Computed values

amorphous ZrO2–crystalline WC interface, with 2 O/nm² at the interface by DFT (r2SCAN) (remark: a learned potential made the glass; this method failed its lab check) => effective work function 4.662 eV
amorphous ZrO2–crystalline Mo3VN4 interface, with 4.5 O/nm² at the interface by DFT (r2SCAN) (remark: a learned potential made the glass; this method failed its lab check) => effective work function 4.964 eV
amorphous Al2O3–crystalline MoTaC2 interface, with 7 O/nm² at the interface by DFT (r2SCAN) (remark: a learned potential made the glass; this method failed its lab check) => effective work function 5.078 eV
crystalline Mo3TaC4 on amorphous ZrO2 with 4.5 O/nm² between them by DFT (r2SCAN) (remark: a learned potential made the glass; this method failed its lab check) => effective work function 4.141 eV
amorphous HfSiO4–BiRe interface by DFT (r2SCAN) (remark: a learned potential made the glass; this method failed a lab check: effective work function on HfO₂) => effective work function 4.305 eV
amorphous SiO2–Y3Nb interface by DFT (r2SCAN) (remark: a learned potential made the glass) => effective work function 3.273 eV, work function of the parted electrode 2.876 eV
amorphous SiO2–Ta3Zr interface by DFT (r2SCAN) (remark: a learned potential made the glass) => effective work function 3.686 eV, work function of the parted electrode 3.490 eV
amorphous SiO2–V3Ni interface by DFT (r2SCAN) (remark: a learned potential made the glass) => effective work function 4.115 eV, work function of the parted electrode 4.124 eV
crystalline Sc3Zr on amorphous HfO2 with 4.5 O/nm² between them by DFT (r2SCAN) (remark: a learned potential made the glass; this method failed its lab check) => effective work function 3.418 eV
amorphous Al2O3–HfPd interface by DFT (r2SCAN) (remark: a learned potential made the glass; this method failed a lab check: effective work function on HfO₂) => effective work function 3.809 eV
largely disordered Cd3Mo on amorphous HfO2 with 4.5 O/nm² between them by DFT (r2SCAN) (remark: a learned potential made the glass; this method failed its lab check) => effective work function 4.833 eV
amorphous HfO2–largely disordered AlIr interface, with 4.5 O/nm² at the interface by DFT (r2SCAN) (remark: a learned potential made the glass; this method failed its lab check) => effective work function 4.324 eV